DFT results

β-Si3N4(0001) with 6.0 NH2 and 6.0 NH per nm², etch step (*N)2(*NH)Si(CF3) + HCl(g) → (*N)2(*NH)SiCl + CHF3(g) (HCl replacing CF3), 1.50 nm² cell | HSE06-D3(BJ)//r²SCAN+rVV10 (remark: r2SCAN+rVV10 missed its lab check on barriers) | energy barrier from the adsorbed reactants to the transition state 2.28 eV | saddle-point energy relative to the separated-reactant asymptote 2.06 eV | Ea,rev (from adsorbed products) 3.73 eV